Computed values

GGA-PBE run on L12 MnNi₃, -0.5% biaxial strain in the (111) plane finished: electronic DOS g(E_F) = 0.947 states/eV per atom, Fermi-surface average of v_F = 2.542 10⁵ m/s, electron spin polarization in an energy window around E_F = 4.45 %, largest on-site spin moment = 2.992 Bohr magnetons [measured: unstrained MnNi3 (Cu3Au type, ordered, Pm-3m): ordered moment = 3.18 μB (for Mn, 298 K, neutron diffraction)]
r²SCAN run on WTiO₄ (Cmmm, orthorhombic), -2% biaxial strain in the (010) plane finished: electronic DOS g(E_F) = 0.572 states/eV per atom
GGA-PBEsol run on HfCoVSi₂ (I-4m2, tetragonal) finished: electronic DOS g(E_F) = 0.622 states/eV per atom, electron spin polarization in an energy window around E_F = -15.96 %, largest on-site spin moment = 0.831 Bohr magnetons
GGA-PBE run on BaSnO₂Se (P4/mmm, tetragonal), on the lattice of BaSnO2S finished: electronic DOS g(E_F) = 0.149 states/eV per atom
WC run on NbZrCN (P4/mmm, tetragonal), at 12 GPa finished: electronic DOS g(E_F) = 0.334 states/eV per atom, Fermi-surface average of v_F = 8.205 10⁵ m/s
RPBE run on AgInSe₂ (P3m1, trigonal) finished: electronic DOS g(E_F) = 0.245 states/eV per atom
PBE+D3 run on BiBPAs (R3m) finished: electronic DOS g(E_F) = 0.360 states/eV per atom
r²SCAN run on Heusler MgNi₂In finished: electronic DOS g(E_F) = 0.590 states/eV per atom, Fermi-surface average of v_F = 5.998 10⁵ m/s
GGA-PBE run on PdNi₃Ge₄ (Pm, monoclinic), at 5 GPa finished: electronic DOS g(E_F) = 0.259 states/eV per atom
PBE+D3 run on Sn₄CuAu₃ (P-3m1, trigonal), -1% biaxial strain in the (0001) plane finished: electronic DOS g(E_F) = 0.348 states/eV per atom
revPBE run on ordered W₀.₂₅Mo₀.₇₅N (P-6m2, hexagonal) finished: electronic DOS g(E_F) = 0.341 states/eV per atom
GGA-PBEsol run on PdPtGe₂ (P4mm, tetragonal) finished: electronic DOS g(E_F) = 0.159 states/eV per atom, Fermi-surface average of v_F = 9.501 10⁵ m/s